compound, space group, system, theory, surface energy [J/m2]
Heusler MgNi2In, -, "(1 1 1) facet, no spin", GGA-PBEsol, 1.57
Y3IrO6, "R-3, No. 148", (21-34) facet, r²SCAN, 1.42
Ca3MgTe4, "Cmmm, No. 65", (0 1 0) facet, r²SCAN, 0.33
zirconium digermanide (ZrGe2), "Cmcm, No. 63", (0 0 1) facet, r²SCAN, 1.21
Co4Pt, "I4/m, No. 87", (1 0 1) facet, r²SCAN, 2.25
BaCo5P3, Cmcm, (001) surface, r²SCAN, 1.29
NiIn5, "Pmma, No. 51", "(2 1 1) facet, no spin", r²SCAN, 0.53
GaAl2N3, "Cm, No. 8", (1 0 1) facet, r²SCAN, 2.23